Calculated properties

Formula  Case  Theory  Remark  Stretching force constant between Fe and N (the 6 nearest N) [eV/Å²]
β-Si₃N₄  Fe at an interstitial site (Feᵢ), charge q = 0, 2S = 2  PBEsol  rough, as an atom is too loosely held to be harmonic  0.2